First-principles data

## wurtzite AlN(0001) thin film sandwiched between RuAl(110) electrodes under short-circuit conditions, 8 cation planes thick, CsCl-type RuAl strained to fit the film, abrupt single-domain model, at the interface that the polarization points away from
r2SCAN+rVV10 results
remark: not checked against measurements; the electrode is strained by up to 6.2%; an electrode reconstructed
areal density of contacts from the film's Al to the electrode's Ru: 12.0 per nm²
shortest length of contacts from the film's Al to the electrode's Ru: 2.52 Å
mean length of contacts from the film's Al to the electrode's Ru: 2.95 Å
areal density of contacts from the film's Al to the electrode's Al: 6.0 per nm²
shortest length of contacts from the film's Al to the electrode's Al: 2.72 Å
mean length of contacts from the film's Al to the electrode's Al: 2.80 Å